the reaction Al(CH3)3* → Al(CH3)2* + CH3* on Ru(0001) precovered with 13.8 Al per nm², 1.02 nm² cell by r²SCAN+rVV10//rev-vdW-DF2 (remark: the same calculation in rev-vdW-DF2 missed its lab check on clean surfaces' barriers; an adsorbed state may be short-lived; the surface itself rearranges; the top lies below the separated reactants or products) => activation barrier from the adsorbed reactant -0.10 eV